Calculated properties

DFT-r2SCAN predicts that Ca3CdS4 (P4/mmm) has a valence-band separation E_v1 − E_v2 of 0.40 eV.